DFT results

Formula  System  Theory  Remark  Mean size of the quadrupole coupling C_Q of ¹⁷O (mean over 7 quenched samples) [MHz]  Mean size of the quadrupole coupling C_Q of ¹⁷O (lowest of 7 quenched samples) [MHz]  Mean size of the quadrupole coupling C_Q of ¹⁷O (highest of 7 quenched samples) [MHz]  Scatter (1σ) of the mean size of the quadrupole coupling C_Q of ¹⁷O (over 7 quenched samples) [MHz]  Mean size of the quadrupole coupling C_Q of ⁶⁷Zn (mean over 7 quenched samples) [MHz]  Mean size of the quadrupole coupling C_Q of ⁶⁷Zn (lowest of 7 quenched samples) [MHz]
amorphous Ga-Zn oxide (Ga:Zn = 1:2)  defect-free  r2SCAN  such values missed their lab check; a learned potential made the glass  3.67  3.60  3.87  0.09  23.2  21.5